Q: What does HSE06 hybrid DFT give for K substituting for Dy (K_Dy) in dysprosium(III) oxide (Dy2O3) [Ia-3, no. 206] (lattice site of multiplicity 8 and Wyckoff letter a, bonded to 6 O, bond lengths averaging 2.28 Å)?
A: The distance from the K atom to its nearest neighbour, O (charge 0) is 2.51 Å, the displacement of the K atom from the lattice site (charge 0) is 0.07 Å, the distance from the K atom to its nearest neighbour, O (charge -1) is 2.54 Å, the displacement of the K atom from the lattice site (charge -1) is 0.02 Å, the distance from the K atom to its nearest neighbour, O (charge -2) is 2.55 Å and the displacement of the K atom from the lattice site (charge -2) is 0.00 Å.